gas-phase reaction TiH(NMe2)3 → Ti(NMe2)3 + H
functional: a collision-limit estimate on ωB97M(2)//PBE0-D3(BJ)
remark: not checked against measurements
upper bound on log10(k∞/s⁻¹) at 200 °C: -15.6
upper bound on log10(k∞/s⁻¹) at 300 °C: -9.9
upper bound on log10(k∞/s⁻¹) at 400 °C: -6.0

isolated system of one neutral nitrogen atom and one neutral chlorine atom, CM-frame energies, classical scattering off the repulsive wall of the lowest electronic state found
functional: scalar-relativistic Hartree-Fock
remark: not checked against measurements
diffusion cross-section Q⁽¹⁾ at E = 100 eV: 2.04 Å²
diffusion cross-section Q⁽¹⁾ at E = 300 eV: 1.15 Å²
diffusion cross-section Q⁽¹⁾ at E = 1000 eV: 0.467 Å²
diffusion cross-section Q⁽¹⁾ at E = 3000 eV: 0.182 Å²

clean Ru(0001), reaction Ru(tmm)(CO)3 → Ru(tmm)(CO)2* + CO* (Ru(tmm)(CO)3 = tricarbonyl(trimethylenemethane)ruthenium) at a full inhibitor layer of methanesulfonic acid (bound by MeSO3H → CH3SO3* + ½ H2; 5.7 per nm²), less one molecule per cell,, 1.57 nm² of surface per supercell
functional: r²SCAN+rVV10
remark: not checked against measurements; a structure isn't fully relaxed; a surface atom is drawn up, over an unknown barrier; from a constrained structure, not a true saddle; the inhibitors move aside, over an unknown barrier
saddle-point energy relative to the isolated reactants: 3.39 eV
reaction barrier from the adsorbed state: 4.05 eV
shift of the transition-state energy by the inhibitor, inhibited less uninhibited surface, each at its best site: 7.33 eV

gaseous RuH(CO)2⁺, singlet, cation of: dicarbonylhydridoruthenium
functional: ωB97X-D3(BJ)
zero-point vibrational energy (ZPVE): 0.704 eV
lowest vibrational frequency in the harmonic approximation: 113 cm⁻¹
highest ν_harm: 2310 cm⁻¹

initially bare (10-10) surface of GaN after replacing 3.0 N per nm² with 3 Cl each, removal of one surface atom as GaCl3(g), periodic surface cell, 0.99 nm² in area
functional: r²SCAN+rVV10
remark: not checked against measurements; a rebuilt layer, which a real surface needn't reach; an upper bound
lowest removal energy found among the sites, with any ligands supplied by the surface: 3.17 eV

gaseous SbH2Br, name: bromodihydridoantimony
functional: r²SCAN-D4//ωB97X-D3(BJ)
remark: not checked against measurements
vertical ionisation energy (VIE): 9.51 eV
adiabatic IP (cation undergoes rearrangement): 9.13 eV
vertical EA: 0.33 eV
adiabatic electron affinity (AEA): 1.22 eV
VDE of the anion: 2.05 eV

AlH2(N(CH3)2)* → AlH(N(CH3)2)* + H* on Al-terminated RuAl(100)
functional: harmonic transition-state theory on RPBE//rev-vdW-DF2
log10 of the rate constant of the forward reaction in s⁻¹ at 200 °C: 4.7
log10 of the rate constant of the forward reaction in s⁻¹ at 300 °C: 6.2
log10 of the rate constant of the forward reaction in s⁻¹ at 400 °C: 7.2
log10 kb (s⁻¹ per site, unit coverages) at 300 °C: 9.8
reactive sticking coefficient at 300 °C (log10): 0.0

the reaction acac* + O* → CH3C(O)CHC(CH2)O* + OH* on Mo(321), acac: acetylacetonate
functional: RPBE//rev-vdW-DF2
remark: not checked against measurements
reaction energy at infinite separation of the adsorbed species: 0.19 eV

Si3Ge (P-4m2) with N on 4.17% of the Si sites (1.5×10²¹ cm⁻³), ordered alloy, periodic array of neutral dopants, site beside 4 Si, at the undoped r2SCAN lattice, site symmetry m, no spin-orbit coupling
functional: r²SCAN
remark: not checked against measurements; another form is close in energy, and other methods may prefer it; other states lie between the host-like edges
computed Eg(doped) − Eg(undoped), taken between host-like band edges: 0.094 eV

gas-phase reaction GaH2(NiPr2) → GaH2 + NiPr2
functional: ωB97M-V//PBE0-D3(BJ)
remark: not checked against measurements
ΔH_diss(298 K) of the bond: 328.9 kJ/mol
Gibbs free energy of reaction at 298 K and 1 bar: 275 kJ/mol
Gibbs free energy of reaction at 500 K and 1 bar: 238 kJ/mol
Gibbs free energy of reaction at 700 K and 1 bar: 202 kJ/mol

Lu/Ta co-substituted HfO2 (monoclinic, P21/c) with cation fractions of 6.25% and 6.25%, respectively, unstressed, disorder represented by a single Hf28Lu2Ta2O64 quasirandom cell
functional: r²SCAN
εr^S (static, mean): 18.1
smallest principal component of the clamped static dielectric tensor: 14.8
intermediate principal value of the clamped static dielectric tensor: 18.9
largest principal static dielectric constant at fixed strain: 20.6

hydroxylated monoclinic HfO2(-111), with 2.3 terminal OH and 2.3 bridging OH per nm², surface Hf atom (bonded to 6 O, and to Br of the adsorbate; 2.0 Å below the adsorbate-free surface's top heavy atom) beside reacted HBr (split into Br (on Hf) and H (on O)), coverage 0.76 per nm²
functional: PBEsol ΔSCF on r²SCAN+rVV10 geometries
remark: its lab check passed, but had no case like this; its calibration, in a metal, may not carry over; other products may be lower; less sure for a transition metal in a compound
Hf 4f7/2 core-level binding energy (CLBE, from the surface's pre-adsorption vacuum level, aligned to one measured peak): 21.11 eV

beta-Si3N4 (P6_3/m, No. 176), Mn_Si defect, charge -2, spin 5/2, about Cs symmetry, nucleus: Si with 4 N at 1.64 to 1.75 Å, 2.94 Å from the atom with the most spin, mean of 3 alike
functional: HSE
remark: the isotropic part lacks core polarization
smallest-magnitude principal value of the ²⁹Si hyperfine tensor: -2.79 MHz
²⁹Si principal hyperfine coupling constant (intermediate in magnitude): -3.10 MHz
²⁹Si A-tensor eigenvalue of greatest magnitude: -4.49 MHz

metal-insulator-metal stack (amorphous HfO2, TiN(001) electrodes, O excess of 5.2 atoms/nm²), Hf atom (bonded to 6 O at 2.06 to 2.33 Å and 1 N at 2.44 Å; 3.4 Å from the defect's centre; 3.4 Å into the amorphous HfO2 from the electrode's outer plane) at C on O's site (in the electrode's outer plane) in a stack
functional: r²SCAN
remark: one small model of the interface; the stack has a lower, rebuilt form; includes a wider rearrangement of the stack; atoms move off their sites
ground-state Bader charge of Hf: 2.72 e
core-hole-induced increase in on-site electron occupation for bands within about 1 eV of EF: 0.23

oxygen vacancy in amorphous In–Zn–O (In:Zn = 1:3), 153-atom model no. 6, EF = E_CBM, chemical potential from ½O2
functional: r²SCAN
remark: a learned potential made the glass; not checked against measurements
formation energy at the most stable site in charge state +2: 1.21 eV
formation energy at the most stable site in charge state 0: 2.87 eV

Hf0.25Zr0.75O2 (Pca2₁), stress-free, single Zr24Hf8O64 special quasirandom structure, lowest-barrier path found without constraints for polarization reversal in 32 formula units
functional: GGA-PBEsol
remark: not checked against measurements; its saddle is one of uniform reversal
energy barrier for polarization reversal: 49.3 meV per formula unit